First-principles data

formula; system; functional; remark; density of states at the Fermi level in cation plane 13 [per eV per cation]; density of states at the Fermi level in cation plane 14 [per eV per cation]; density of states at the Fermi level in cation plane 15 [per eV per cation]; density of states at the Fermi level in cation plane 16 [per eV per cation]; density of states at the Fermi level in cation plane 17 [per eV per cation]
MFM capacitor of tetragonal (P4mm) PbZr₀.₅Ti₀.₅O₃ (001) with its Rh-terminated RhAl(001) top and bottom electrodes shorted; 17 cation planes thick, ending in PbO, ordered alloy, CsCl-type RhAl strained to fit the film, abrupt single-domain model, planes counted from the interface that the polarization points away from; r²SCAN+rVV10; "not checked against measurements; the electrode is strained by up to 5.2%"; 0.00027; 0.0011; 0.011; 0.037; 0.31